Calculated properties

We ran HSE06 on the Zr-Mn-Pd compound ZrMnPd6 (P4/mmm, tetragonal) and found that its density of states within about 0.2 eV of the Fermi level is 0.378 states/eV per atom, its spin polarisation near the Fermi level is -6.45 % and its largest spin moment on one atom is 4.475 μB. We ran r2SCAN on lithium metagermanate (Cc, monoclinic) and found that its mean electron effective mass is 0.52 m_e. We ran LDA on Ge2Sb4SeTe7 (Pm) (+1.12% shear strain between [010] and [001]) and found that its energy relative to the unstrained cell is 0.377 meV/atom and its shear stress is 0.354 GPa. When C19H14F6N2 (P-1, triclinic) (at p = 0.5 GPa) is calculated with LDA, the hole mass (harmonic mean over directions) is 3.257 m_e.